{"compound": "Al₅Ba", "space_group": "P6/mmm", "method": "DFT-LDA", "electronic density of states near the Fermi level (within about 0.2 eV) [states/eV per atom]": 0.444}
{"compound": "Al₃CuGe₂Zr₃", "space_group": "P6̄2m", "method": "DFT (PBEsol)", "remark": "doubtful: the average over energy may be far from the value at the Fermi level itself, and can even change the other way", "electronic density of states near the Fermi level (within about 0.2 eV) [states/eV per atom]": 0.335}
{"compound": "Bi₃CuGe₂", "space_group": "Imm2", "method": "PBEsol+D3(BJ)", "electronic density of states near the Fermi level (within about 0.2 eV) [states/eV per atom]": 0.224}
{"compound": "BiSSc", "space_group": "P4/nmm", "method": "PBEsol+SOC", "electronic density of states near the Fermi level (within about 0.2 eV) [states/eV per atom]": 0.165}
{"compound": "Ba₂HfO₆Sc", "space_group": "Fm3̄m", "method": "TM", "electronic density of states near the Fermi level (within about 0.2 eV) [states/eV per atom]": 0.698}
{"compound": "Al₂At₃", "space_group": "I4₁/amd", "system": "with the lattice vectors of Tl₂At₃", "method": "DFT (PBEsol)", "remark": "doubtful: the k-mesh, or the interpolation on it, may be too coarse", "electronic density of states near the Fermi level (within about 0.2 eV) [states/eV per atom]": 0.263}
{"compound": "CSbZr₂", "space_group": "R3̄m", "method": "DFT (PBEsol)", "electronic density of states near the Fermi level (within about 0.2 eV) [states/eV per atom]": 0.573, "mean magnitude of the group velocity on the Fermi surface [10⁵ m/s]": 5.177, "G_Hill [GPa]": 45.90, "VRH-averaged elastic modulus E [GPa]": 124.0, "C11 [GPa]": 193.0, "C12 [GPa]": 110.1}
{"compound": "AlGa₂Rh₃", "space_group": "P4/mmm", "method": "BEEF-vdW", "electronic density of states near the Fermi level (within about 0.2 eV) [states/eV per atom]": 0.418}
{"compound": "NbTiSb", "space_group": "P4/nmm", "method": "r2SCAN meta-GGA", "electronic density of states near the Fermi level (within about 0.2 eV) [states/eV per atom]": 0.729, "polarization-averaged intraband plasma energy [eV]": 3.991, "ħω_p,ab [eV]": 4.583, "ω_p ∥ c [eV]": 2.405, "orientationally averaged ρλ figure of merit [10⁻¹⁶ Ω m²]": 12.95, "product of resistivity and electron mean free path in the ab plane [10⁻¹⁶ Ω m²]": 9.854}
{"compound": "Pd₂W", "space_group": "Immm", "method": "DFT (PBEsol)", "electronic density of states near the Fermi level (within about 0.2 eV) [states/eV per atom]": 0.571, "mean magnitude of the group velocity on the Fermi surface [10⁵ m/s]": 4.981, "G_Hill [GPa]": 122.3, "VRH-averaged elastic modulus E [GPa]": 319.0, "polarization-averaged intraband plasma energy [eV]": 5.417, "orientationally averaged ρλ figure of merit [10⁻¹⁶ Ω m²]": 9.743}
{"compound": "AgRh₂Zr", "space_group": "P4/mmm", "method": "SCAN", "electronic density of states near the Fermi level (within about 0.2 eV) [states/eV per atom]": 0.882, "mean magnitude of the group velocity on the Fermi surface [10⁵ m/s]": 3.038}
{"compound": "alpha-O₄Sr₂V", "system": "(100) plane strained biaxially by +2.4%", "method": "mBEEF", "electronic density of states near the Fermi level (within about 0.2 eV) [states/eV per atom]": 0.282, "spin polarization near the Fermi level [%]": 99.88, "maximum atom-resolved spin moment [Bohr magnetons]": 1.061}
{"compound": "Ti3Zr3Au2", "space_group": "R32", "method": "MS-PBEl", "electronic density of states near the Fermi level (within about 0.2 eV) [states/eV per atom]": 0.924}
{"compound": "CaGa₃Mg", "space_group": "I4̄m2", "method": "DFT (PBEsol)", "electronic density of states near the Fermi level (within about 0.2 eV) [states/eV per atom]": 0.241, "G_Hill [GPa]": 38.11, "VRH-averaged elastic modulus E [GPa]": 92.49, "C11 [GPa]": 93.80, "C12 [GPa]": 39.43, "C13 [GPa]": 24.09}
{"compound": "GaTiV₆", "space_group": "Amm2", "method": "r2SCAN meta-GGA", "electronic density of states near the Fermi level (within about 0.2 eV) [states/eV per atom]": 1.167}
{"compound": "Ca4In", "space_group": "I4/m", "method": "DFT (PBEsol)", "remark": "doubtful", "electronic density of states near the Fermi level (within about 0.2 eV) [states/eV per atom]": 0.917}